{"formula": "Ni2CoCuSn4", "sg": "P-3m1", "xc": "HSE06", "calculated band gap E_g [eV]": 0.00}
{"formula": "La2NiSn", "sg": "Pnma, no. 62", "xc": "BEEF-vdW", "density of electronic states g(E) within roughly 0.4 eV on either side of the Fermi level [states/eV per atom]": 0.885}
{"formula": "FePd7", "sg": "I4/mmm, no. 139", "xc": "PBEsol+DMFT", "max. long-lived d moment (PM state) [μB]": 3.082, "largest instantaneous d-shell moment m_inst [μB]": 3.184}
{"formula": "La2ZnPtO6", "sg": "C2/m", "xc": "PBEsol", "enthalpy of formation [eV/atom]": -2.28}